Simulation summary

[PBEsol+D3(BJ)-ATM] BeCdO2 (P-4m2): energy difference ΔE with respect to the Pmn21 phase = 81.26 meV/atom
[PBEsol] BeZnSe2 (No. 115): energy difference ΔE with respect to the Pmn21 phase = 6.13 meV/atom